Calculated properties

* clean silicon (001) surface with a 2×1 reconstruction, reaction Si3H8(g) → Si3H7* + H* (dissociative adsorption) at the two atoms of one dimer (bare Si and bare Si), cell cross-section 2.36 nm² parallel to the surface: HSE06-D3(BJ)//r2SCAN+rVV10 (remark: not checked against measurements) adsorption energy before reaction (negative if bound) -1.05 eV, ΔE_rxn from the separated reactants to the product -2.86 eV
* amorphous SiO2 (4.1 OH/nm²), etch step (*O)3Si(OH) + H2O(g) → (*O)2Si(OH)2 + *OH (H2O breaking the Si-O back bond), initial Si site coordination: 4 O at 1.59/1.61/1.64/1.65 Å, A_cell = 1.45 nm²: rev-vdW-DF2//r2SCAN+rVV10 (remark: not checked against measurements; one patch of a glass that a learned potential made; one site of one small amorphous model; the surface is metastable, as it has a lower form) adsorption energy before reaction (negative if bound) -0.72 eV, ΔE from the separated reactants to the product -1.08 eV, minimum ΔE_rxn over the sites sampled (separated reactants → product) -1.22 eV